Computed values

Sc2TiN3 (space group P4/nmm) by LAK -> formation energy -2.0 eV per atom
Be6 S5 Te1 (space group P3m1) by r²SCAN -> formation energy -1.0 eV per atom
Ta3SiB4 (space group Pmmm) by PBEsol -> formation energy -0.6 eV per atom
Ir14 Mo10 Ru15 Zn21 (space group C2/m), NSP calculation by r²SCAN -> formation energy -0.2 eV per atom
Fe(SO4)F (space group P4/n) by r²SCAN -> formation energy -1.7 eV per atom
Mg9In2O12 (space group C2/m) by HSEsol -> formation energy -2.6 eV per atom
I2 La2 N1 (space group R3̄m) by r2SCAN+rVV10 -> formation energy -1.6 eV per atom
Co3 Si1 (space group Cmmm) by r²SCAN -> formation energy -0.2 eV per atom